Within GGA-PBE, neutral interstitial H in lithium fluoride LiF (No. 139) ((001)-oriented, in-plane biaxial strain of +0.5%, supercell size 32 atoms) is found to have a net spin magnetization integrated over the cell of 1 μB and a largest local spin magnetic moment μ_spin of 0.542 μB.
Ni8CO (P4/mmm) was studied in r²SCAN (remark: doubtful), where its density of electronic states g(E) within roughly 0.4 eV on either side of the Fermi level equals 1.001 states/eV per atom and its spin polarisation of the electronic states near the Fermi level equals -59.59 %.
Neutral interstitial H in HfZrSi2O8 (No. 119) (supercell size: 36 atoms, reference: pure elements) was studied in GGA-PBE (remark: doubtful), where its defect formation energy equals 3.1 eV.
a (110)-oriented rutile ZnF2 surface (thickness t = 13.6 Å) was studied in GGA-PBEsol (remark: doubtful: it includes the strain energy of another functional's geometry), where its surface formation energy equals 0.4 J/m2.